Computed values

r²SCAN predicts that cubic Y3ScO6(201) (Ia-3, No. 206) (Y termination above YO2) has a surface formation energy of 1.9 J m⁻². HSE06 predicts that tetragonal Ag3SbO4(100) (P4_122, No. 91) (Ag termination above Ag and Sb, from the bulk band edges) has a CBM depth below vacuum of 5.3 eV. HSE06 gives F on O's site next to Na on Sn's site in α-SnO (P4/nmm) a pairing energy ((F_O-Na_Sn) (q = 0) formed from F_O (q = +1) + Na_Sn (q = -1), positive = bound) of 0.54 eV. HSE06 gives C migration by the interstitial mechanism in GeO2 (P42/mnm) (rutile, charge +2) a migration barrier in all three dimensions of 3.30 eV. r2SCAN+rVV10 gives monoclinic Bi3AsSe3(001) (P2_1/m, No. 11) (BiSe termination above Se) a perpendicular relaxation of the outermost bismuth atoms away from the slab's central plane of -0.06 Å and a perpendicular relaxation of the outermost selenium atoms away from the slab's central plane of -0.02 Å. r²SCAN predicts that trigonal SrSiTeO6(0001) (P312, No. 149) (a half-occupied layer of Sr termination above 3 O) has a position of filled surface states above the valence band edge of 0.29 eV and a tensile surface stress τ averaged over in-plane directions of -1.1 N/m. r²SCAN gives electron self-trapping in trigonal GeSiO4 (P3_121, No. 152) a trapping energy E_trap of 0.29 eV, a trap level below the conduction band edge of 2.52 eV and a strain energy of the distorted lattice of 2.23 eV. HSE06 gives a zirconium substitutional on yttrium in monoclinic YSbS3 (P2_1/m, No. 11) a (+/0) donor level above the valence band of 1.36 eV and a (+/0) donor level below the conduction band of 0.02 eV. r²SCAN gives hexagonal Ca2Ni12P7(11-20) (P-6, No. 174) (P termination above Ni (out of NiP) and Ni) a work function Φ of 4.1 eV. DD-RSH-CAM gives an oxygen substitutional on phosphorus in triclinic RuP4 (site 2i at 0.27 0.43 0.45) a (+/0) donor level above the valence band of 0.87 eV, a (+/0) donor level below the conduction band of 0.90 eV, a (0/-) acceptor level above the valence band of 1.32 eV and a (0/-) acceptor level below the conduction band of 0.46 eV. r²SCAN gives a defect pair of a sulfur substitutional on carbon and the hydrogen interstitial in 4H-SiC a pairing energy ((S_C-H_i) (q = +1) formed from S_C (q = +2) + H_i (q = -1), positive = bound) of 1.64 eV. r2SCAN+rVV10 predicts that trigonal WSeS(0001) (P-3m1, No. 164) (Se termination above W, Se and S, from the bulk band edges) has a CBM depth below vacuum of 4.3 eV.